Calculated properties

GGA-PBEsol run on Mo2CSi(100) (Pmn21), 6.0 Å film finished: density of states N(E) averaged over approximately EF ± 0.2 eV = 0.530 states/eV per atom